Simulation summary

added helium atom in amorphous TiN, mean value for the set of cells by DFT-r2SCAN (remark: not checked against measurements; a learned potential made the glass) => zero-point correction to the solution energy at the most stable site (from He gas) 0.07 eV, zero-point correction to the activation energy of permeation (from He gas) 0.08 eV, ZPE correction to the diffusion activation energy 0.01 eV